## CsMo3S3 [#176], (31-40) surface plane
r2SCAN meta-GGA results
surface energy σ: 0.25 J/m^2

## Zr3GaC2 [#194], (10-11) surface plane
r2SCAN meta-GGA results
surface energy σ: 2.09 J/m^2

## CdSiP2 chalcopyrite, (110) surface plane
r2SCAN meta-GGA results
surface energy σ: 0.81 J/m^2

## NaSr2Ta3O9 [P-3m1], (10-11) surface
r2SCAN meta-GGA results
surface energy σ: 1.43 J/m^2